Calculated properties

Formula; Symmetry; System; Theory; Result
beta-Nb2N; P-31m, #162; (10-10) face, d_slab = 13.7 Å; revPBE; electronic density of states near the Fermi level (within about 0.2 eV) 0.626 states/eV per atom
Pb; -; (0001) slab, t ≈ 12 Å, outermost Pb atoms replaced with Li; PW91; computed VBM–CBM gap 0.00 eV